DFT results

At the r2SCAN with half a core hole level, an O atom (neighbours Ga at 1.81 Å (which has 4 O), Zn at 2.01 Å (4 O), In at 2.08 Å (5 O)) in low-density non-crystalline InGaZnO4 (mass density 5.24 g/cm³) (defect-free, quenched sample 8, 1 eV broadening, energy scale calibrated to ZnO's measured peak) (remark: such values missed their lab check; a learned potential made the glass) shows an O K-edge absorption onset at a cross section of 0.25 Mb of 531.70 eV, an absorption-weighted mean photon energy ⟨E⟩ at the O K edge from 528 to 548 eV of 538.92 eV, an oxygen K-edge absorption peak energy (1st of 5 peaks) of 534.6 eV, a photon energy of O K-edge absorption peak 2 of 5 of 536.6 eV, an oxygen K-edge NEXAFS peak position (3rd peak out of 5) of 538.1 eV and an energy of the 4th of 5 peaks in the oxygen K-edge X-ray absorption spectrum of 542.2 eV.
According to r2SCAN with half a core hole, an O atom (neighbours Ga at 1.81 Å (which has 4 O), Zn at 2.05 Å (5 O), In at 2.38 Å (6 O)) in a-InGaZnO (In:Ga:Zn = 3:2:1) (defect-free, quenched sample 2, 1 eV broadening, energy scale calibrated to ZnO's measured peak) (remark: such values missed their lab check; a learned potential made the glass) has an O K-edge absorption onset at a cross section of 0.25 Mb of 531.79 eV, an absorption-weighted mean photon energy ⟨E⟩ at the O K edge from 528 to 548 eV of 538.46 eV, an oxygen K-edge absorption peak energy (1st of 3 peaks) of 534.9 eV, a photon energy of O K-edge absorption peak 2 of 3 of 539.6 eV and an oxygen K-edge NEXAFS peak position (3rd peak out of 3) of 545.4 eV.